We ran B3LYP-D4/C-PCM on the first intermediate in the aqueous cleavage of the Ge-O bond of GeF3-OSiH3 (a cluster model of SiGe's oxide) by H2O2 (keeping its O-O bond) (3 further explicit waters, etchant at 1 mol/L, associative path; at this point: adduct) and found that its Ge-O distance (bond to the leaving group) is 1.789 Å.